Relaxed structures from a DFT study of an O vacancy near the interface of SiO2 on the polar faces of Al0.25Ga0.75N

They can include metastable forms and reference structures, such as a clean host or a free molecule. Learned potentials proposed many of the starting structures, and made any amorphous part.

A reaction's end (Al20Ga59H7N75O72Si33, net moment 1 μB), relaxed in HSE06:
266
Lattice="11.4786 0 0 -0.4415 11.4701 0 0.8757 -0.6175 24.9292" pbc="T T T"
N 2.301 8.849 0.421
N 8.526 7.217 0.504
N 4.633 11.072 0.62
N 9.44 4.188 0.704
N 3.338 5.779 0.748
N 0.191 6.477 0.743
N 6.269 4.922 0.758
N 5.454 7.94 0.769
N 1.911 0.444 0.882
N 10.396 1.161 0.941
N 7.25 1.922 0.871
N 1.07 3.426 0.862
N 10.784 9.607 0.864
N 7.81 10.345 0.856
N 4.173 2.725 0.974
Ga 4.112 9.308 1.229
Ga 3.774 0.878 1.339
Ga 8.059 5.439 1.258
Ga 1.945 7.057 1.292
Ga 10.322 7.75 1.253
Ga 7.244 8.537 1.33
Al 1.081 10.093 1.307
Ga 6.812 0.104 1.356
Ga 9.036 2.422 1.414
Ga 2.829 4.018 1.415
Ga 11.187 4.729 1.355
Al 5.057 6.191 1.436
Al 0.617 1.684 1.473
Ga 5.947 3.2 1.509
Al 9.508 10.886 1.45
N 10.298 7.749 3.23
N 4.124 9.248 3.237
N 1.13 10.008 3.215
N 6.797 0.111 3.308
N 3.752 0.882 3.304
N 0.651 1.67 3.333
N 11.196 4.716 3.3
N 8.062 5.476 3.252
N 5.036 6.234 3.322
N 1.996 7.041 3.278
N 7.188 8.511 3.28
N 9.468 10.821 3.322
N 8.998 2.43 3.357
N 5.94 3.23 3.423
N 2.834 4.027 3.36
Ga 1.975 0.355 3.889
Ga 10.348 1.15 3.937
Ga 9.417 4.235 3.932
Al 6.352 4.995 3.942
Al 3.285 5.772 3.926
Ga 0.188 6.508 3.888
Ga 8.538 7.247 3.908
Al 5.449 8.013 3.879
Al 2.408 8.782 3.903
Ga 10.805 9.527 3.874
Ga 7.684 10.3 3.927
Ga 4.597 11.042 3.927
Ga 7.234 1.894 3.976
Ga 4.148 2.686 3.951
Ga 1.06 3.464 3.951
N 1.96 0.361 5.832
N 6.352 4.991 5.833
N 3.253 5.776 5.827
N 5.438 8.048 5.79
N 2.425 8.761 5.827
N 10.797 9.534 5.821
N 10.342 1.134 5.872
N 7.213 1.858 5.911
N 4.137 2.672 5.892
N 1.019 3.465 5.883
N 9.464 4.234 5.88
N 0.207 6.473 5.862
N 8.546 7.266 5.86
N 7.645 10.331 5.884
N 4.62 11.029 5.892
Al 1.948 7.002 6.433
Al 6.787 0.106 6.491
Ga 3.722 0.862 6.483
Ga 0.639 1.644 6.477
Ga 9.003 2.417 6.462
Ga 5.919 3.205 6.495
Ga 2.803 3.978 6.463
Al 11.206 4.716 6.458
Ga 8.104 5.483 6.526
Ga 5.034 6.268 6.506
Ga 10.326 7.764 6.468
Ga 7.197 8.527 6.504
Al 4.165 9.275 6.458
Ga 1.077 10.055 6.464
Ga 9.453 10.802 6.454
N 11.203 4.682 8.343
N 1.949 6.977 8.336
N 6.779 0.122 8.386
N 3.692 0.9 8.437
N 0.67 1.593 8.421
N 8.997 2.399 8.381
N 5.885 3.242 8.449
N 2.83 3.934 8.398
N 10.297 7.786 8.414
N 4.2 9.247 8.371
N 1.086 10.112 8.428
N 9.458 10.782 8.39
N 8.056 5.458 8.477
N 5.081 6.261 8.501
N 7.154 8.496 8.469
Al 4.136 2.69 8.944
Ga 0.136 6.476 8.944
Ga 2.402 8.778 8.916
Ga 10.33 1.116 8.974
Ga 7.227 1.923 9.025
Ga 1.051 3.405 9.04
Ga 9.436 4.179 9.021
Ga 3.298 5.699 9.032
Ga 7.677 10.297 9.004
Ga 4.579 11.056 9.029
Al 1.977 0.387 9.052
Al 6.339 4.966 9.14
Ga 8.534 7.254 9.11
Ga 10.797 9.552 9.079
Al 5.442 8.021 9.155
N 4.103 2.736 10.78
N 10.316 1.126 10.876
N 9.449 4.114 10.93
N 0.173 6.497 10.869
N 2.376 8.702 10.85
N 7.71 10.3 10.921
N 2.01 0.4 11.006
N 7.269 1.922 10.976
N 1.006 3.319 10.985
N 3.22 5.735 11.015
N 4.546 11.03 11.016
N 6.328 4.94 11.102
N 8.553 7.25 11.05
N 5.359 8.085 11.147
N 10.843 9.589 11.078
Al 1.894 6.966 11.166
Ga 6.808 0.119 11.52
Ga 3.823 1.011 11.51
Al 9.038 2.378 11.549
Ga 11.212 4.682 11.526
Ga 9.448 10.841 11.538
Al 0.563 1.548 11.559
Ga 5.834 3.087 11.574
Ga 2.764 3.903 11.646
Ga 1.192 10.06 11.562
Ga 8.174 5.413 11.662
Ga 10.349 7.747 11.742
Ga 7.234 8.549 11.681
Al 3.958 9.341 11.658
Ga 4.986 6.224 11.806
O 5.07 1.962 13.026
O 2.707 9.711 13.118
O 11.718 0.949 13.17
O 9.322 2.134 13.239
H 2.82 3.796 13.169
O 6.938 -0.073 13.29
O 11.372 5.141 13.266
H 10.555 7.856 13.262
O 8.684 5.234 13.382
O 7.535 8.919 13.45
O 4.973 6.047 13.634
O 9.085 11.042 13.719
Si 10.301 1.079 13.945
Si 7.503 10.409 14.033
Si 10.07 5.222 14.195
Si 5.188 2.229 14.642
O 3.247 7.66 14.669
Si 3 9.243 14.696
O 6.357 3.374 14.789
Si 4.128 6.327 14.976
O 4.39 9.994 14.955
O 3.706 2.663 15.123
O 10.156 3.989 15.231
O 2.999 5.182 15.239
O 10.065 6.532 15.182
O 10.623 1.442 15.482
O 5.583 0.973 15.566
O 6.927 10.467 15.555
O 1.143 3.21 15.694
Si 2.682 3.703 15.813
O 1.857 9.522 15.809
O 7.728 5.552 15.9
Si 5.379 10.88 15.873
Si 11.056 2.93 16.014
Si 7.103 4.037 16.077
Si 8.919 6.632 16.297
O 5.025 6.532 16.353
O 8.609 8.227 16.541
O 8.126 2.977 16.739
O 10.89 9.625 16.653
O 5.917 4.226 17.165
Si 0.941 9.351 17.152
O 2.991 3.723 17.376
Si 9.447 9.355 17.363
O 4.932 10.516 17.375
O 10.604 3.016 17.579
Si 5.565 5.716 17.683
O 9.436 6.137 17.749
O 8.579 10.699 17.653
O 1.035 7.882 17.884
Si 9.05 2.927 18.079
O 1.423 10.479 18.233
O 6.892 6.234 18.514
Si 3.104 4.543 18.738
O 4.361 5.57 18.74
O 8.844 1.55 18.875
O 1.785 5.466 18.924
Si 8.407 5.737 18.934
O 9.861 8.878 18.857
Si 4.931 10.944 18.933
Si 8.455 -0.002 18.985
O 4.481 0.82 19.104
O 8.56 4.125 19.071
O 6.89 -0.133 19.239
Si 1.354 6.994 19.231
Si 1.687 -0.453 19.766
O 3.342 3.359 19.798
O 4.438 9.663 19.828
O 2.619 7.712 19.928
O 2.133 1.078 20.02
Si 3.601 1.792 20.077
Si 9.952 9.81 20.188
O 11.185 10.838 20.174
O 8.901 6.456 20.29
O 11.571 6.846 20.261
O 8.665 10.759 20.288
H 11.339 3.184 20.574
Si 3.24 8.982 20.698
O 2.102 10.119 20.794
Si 10.183 7.094 21.053
O 10.05 8.685 21.32
O 4.415 1.874 21.462
O 5.75 -0.281 22.182
O 3.537 8.443 22.221
Si 5.292 1.189 22.613
O 10.092 6.46 22.571
O 5.36 4.281 23.219
O 6.486 2.013 23.333
O 2.956 5.382 23.275
O 5.91 8.508 23.277
O 10.278 1.978 23.382
O 8.845 4.143 23.415
O 11.594 4.326 23.355
O 7.423 6.244 23.446
O 1.286 7.533 23.375
O 1.571 0.941 23.547
O 8.692 8.346 23.564
Si 2.595 8.433 23.556
O 2.127 9.982 23.613
Ga 5.989 10.278 23.565
O 10.323 10.387 23.62
O 7.715 10.852 23.577
Ga 7.047 3.798 23.709
Ga 1.216 5.723 23.711
Si 8.963 6.767 23.696
O 4.148 0.802 23.769
Si 10.282 3.516 23.817
Ga 11.304 0.617 23.893
Si 4.427 5.388 23.881
Si 6.069 7.087 23.933
Si 8.868 9.863 24.014
Si 2.769 0.037 24.061
H 8.075 1.289 24.776
H 1.941 2.755 24.77
H 11.607 9.05 24.771
H 5.13 2.141 24.89

A reaction's end (Al20Ga59H7N75O72Si33, net moment 1 μB), relaxed in HSE06:
266
Lattice="11.4786 0 0 -0.4415 11.4701 0 0.8757 -0.6175 24.9292" pbc="T T T"
N 2.288 8.838 0.416
N 8.543 7.229 0.51
N 4.635 11.059 0.597
N 9.418 4.188 0.697
N 6.257 4.932 0.736
N 3.283 5.705 0.72
N 0.166 6.472 0.726
N 5.446 7.931 0.71
N 1.903 0.433 0.9
N 7.242 1.925 0.866
N 1.037 3.405 0.906
N 10.777 9.606 0.874
N 7.809 10.35 0.857
N 10.388 1.16 0.953
N 4.163 2.698 1.005
Ga 1.935 7.035 1.246
Ga 4.106 9.29 1.194
Ga 6.805 0.102 1.349
Ga 3.775 0.85 1.345
Ga 8.048 5.448 1.252
Ga 10.323 7.753 1.271
Ga 7.234 8.537 1.319
Al 1.074 10.081 1.312
Ga 9.027 2.422 1.418
Ga 11.166 4.727 1.354
Al 5.01 6.186 1.365
Al 0.603 1.665 1.5
Ga 5.939 3.204 1.489
Ga 2.8 3.962 1.474
Al 9.503 10.884 1.46
N 8.048 5.474 3.243
N 10.292 7.743 3.24
N 4.117 9.237 3.213
N 1.121 9.997 3.22
N 6.788 0.107 3.303
N 3.746 0.865 3.311
N 11.182 4.711 3.301
N 5.013 6.227 3.275
N 1.988 7.026 3.251
N 7.177 8.505 3.269
N 9.459 10.814 3.329
N 0.641 1.654 3.355
N 8.988 2.426 3.36
N 5.931 3.227 3.409
N 2.82 4.006 3.397
Ga 1.97 0.341 3.897
Ga 10.334 1.142 3.945
Ga 9.402 4.233 3.932
Al 6.332 4.996 3.921
Al 3.274 5.765 3.917
Ga 0.185 6.5 3.884
Ga 8.527 7.242 3.904
Al 5.435 7.999 3.856
Al 2.402 8.766 3.886
Ga 10.798 9.522 3.88
Ga 7.672 10.293 3.923
Ga 4.591 11.024 3.921
Ga 7.222 1.892 3.97
Ga 4.148 2.669 3.956
Ga 1.038 3.453 3.965
N 1.953 0.352 5.838
N 6.339 4.988 5.818
N 3.246 5.77 5.82
N 5.428 8.037 5.774
N 2.418 8.749 5.816
N 10.789 9.528 5.824
N 10.33 1.127 5.878
N 7.203 1.853 5.907
N 4.131 2.661 5.895
N 1.006 3.457 5.893
N 9.453 4.23 5.879
N 0.201 6.466 5.859
N 8.536 7.26 5.856
N 7.636 10.323 5.88
N 4.613 11.017 5.888
Al 1.941 6.994 6.429
Al 4.158 9.263 6.45
Al 6.778 0.1 6.486
Ga 3.717 0.852 6.482
Ga 0.629 1.634 6.479
Ga 8.992 2.413 6.461
Ga 5.912 3.202 6.492
Ga 2.795 3.971 6.458
Al 11.195 4.711 6.46
Ga 8.091 5.478 6.52
Ga 5.025 6.261 6.5
Ga 10.317 7.756 6.463
Ga 7.185 8.52 6.496
Ga 1.072 10.043 6.461
Ga 9.442 10.794 6.454
N 11.194 4.676 8.344
N 1.942 6.969 8.332
N 6.772 0.117 8.382
N 3.686 0.893 8.437
N 0.661 1.586 8.422
N 8.988 2.394 8.38
N 5.879 3.237 8.446
N 2.823 3.927 8.395
N 10.288 7.779 8.41
N 4.193 9.239 8.364
N 1.079 10.102 8.426
N 9.449 10.776 8.389
N 8.046 5.453 8.473
N 5.074 6.255 8.496
N 7.145 8.49 8.463
Al 4.13 2.684 8.941
Ga 0.128 6.471 8.941
Ga 2.397 8.77 8.912
Al 1.969 0.379 9.045
Ga 10.32 1.111 8.972
Ga 7.219 1.917 9.024
Ga 1.044 3.399 9.037
Ga 9.426 4.174 9.02
Ga 3.292 5.691 9.03
Ga 7.668 10.29 9.002
Ga 4.574 11.047 9.025
Al 6.332 4.96 9.138
Ga 8.524 7.248 9.105
Ga 10.787 9.545 9.072
Al 5.435 8.014 9.151
N 4.098 2.729 10.779
N 2.37 8.696 10.847
N 10.309 1.121 10.874
N 9.443 4.11 10.93
N 0.166 6.493 10.866
N 7.702 10.295 10.919
N 2.002 0.392 10.999
N 7.264 1.917 10.973
N 1.001 3.314 10.983
N 3.215 5.729 11.014
N 8.545 7.245 11.047
N 4.541 11.024 11.012
N 6.323 4.935 11.101
N 5.354 8.08 11.143
N 10.833 9.582 11.072
Al 1.888 6.96 11.164
Ga 6.802 0.115 11.52
Ga 3.815 1.001 11.494
Al 9.032 2.373 11.548
Ga 11.207 4.677 11.522
Ga 1.18 10.053 11.543
Ga 9.44 10.836 11.535
Al 0.556 1.543 11.554
Ga 5.831 3.083 11.576
Ga 2.758 3.897 11.646
Ga 8.17 5.409 11.664
Ga 10.341 7.741 11.739
Ga 7.228 8.544 11.681
Al 3.954 9.334 11.659
Ga 4.982 6.22 11.803
O 5.087 1.973 13.029
O 2.732 9.694 13.116
O 11.715 0.943 13.165
O 9.32 2.132 13.239
H 2.815 3.79 13.169
O 6.933 -0.078 13.29
O 11.379 5.142 13.261
H 10.546 7.854 13.258
O 8.692 5.242 13.382
O 7.529 8.916 13.45
O 4.983 6.051 13.633
O 9.081 11.04 13.721
Si 10.3 1.076 13.944
Si 7.498 10.407 14.035
Si 10.079 5.225 14.193
Si 5.206 2.238 14.644
O 3.272 7.664 14.696
Si 3.013 9.245 14.698
O 6.375 3.381 14.799
Si 4.151 6.328 14.983
O 4.389 10.01 14.977
O 3.723 2.668 15.126
O 10.17 3.989 15.226
O 3.018 5.187 15.243
O 10.08 6.532 15.184
O 10.633 1.444 15.479
O 5.602 0.985 15.572
O 6.927 10.467 15.56
O 1.16 3.213 15.689
Si 2.698 3.707 15.813
O 1.849 9.527 15.789
O 7.751 5.545 15.912
Si 5.384 10.892 15.887
Si 11.074 2.932 16.008
Si 7.126 4.031 16.089
Si 8.936 6.632 16.302
O 5.058 6.523 16.355
O 8.613 8.225 16.536
O 10.888 9.63 16.649
O 8.15 2.97 16.748
Si 0.942 9.36 17.137
O 5.946 4.22 17.184
O 3.007 3.728 17.377
Si 9.445 9.356 17.359
O 4.934 10.545 17.394
O 10.633 3.022 17.576
Si 5.597 5.715 17.69
O 8.58 10.7 17.654
O 9.461 6.147 17.755
O 1.048 7.897 17.876
Si 9.082 2.927 18.083
O 1.43 10.49 18.212
O 6.922 6.231 18.526
Si 3.121 4.562 18.73
O 4.386 5.577 18.742
O 8.891 1.551 18.883
O 1.81 5.494 18.907
Si 8.44 5.738 18.944
O 9.856 8.871 18.851
Si 4.942 10.98 18.95
Si 8.468 0.007 18.987
O 4.487 0.853 19.136
O 8.597 4.126 19.075
O 6.9 -0.084 19.236
Si 1.381 7.019 19.223
Si 1.679 -0.439 19.74
O 3.337 3.385 19.804
O 2.639 7.747 19.924
O 4.458 9.704 19.857
O 2.096 1.103 19.966
Si 3.559 1.811 20.073
O 11.179 10.841 20.145
Si 9.952 9.807 20.178
O 8.941 6.445 20.305
O 11.606 6.858 20.258
O 8.66 10.748 20.288
Si 3.248 9.016 20.706
O 2.107 10.157 20.781
Si 10.222 7.101 21.053
O 10.076 8.691 21.313
O 4.285 1.88 21.507
O 5.859 -0.151 22.168
O 3.545 8.489 22.233
Si 5.242 1.248 22.622
O 10.167 6.479 22.583
O 5.51 4.87 23.182
O 2.878 5.493 23.216
O 6.059 8.558 23.174
O 6.294 2.253 23.327
O 11.583 4.301 23.342
O 10.269 1.965 23.384
O 8.845 4.133 23.374
O 7.522 6.292 23.427
O 1.249 7.565 23.366
Ga 6.016 10.318 23.534
O 8.186 -0.568 23.596
O 1.595 0.959 23.565
Si 2.585 8.424 23.557
O 8.775 8.388 23.557
O 2.094 9.971 23.631
O 10.352 10.412 23.627
Ga 7.043 3.956 23.688
Ga 1.129 5.756 23.682
Si 9.04 6.82 23.702
O 4.175 0.719 23.789
Si 10.265 3.505 23.808
Si 6.134 7.123 23.838
Ga 11.326 0.636 23.906
H 3.726 3.257 23.888
Si 4.072 4.696 23.883
Si 8.893 9.902 24.021
Si 2.764 0.017 24.081
H 8.102 1.291 24.772
H 1.938 2.723 24.815
H 11.605 9.046 24.78
H 5.098 2.132 24.921
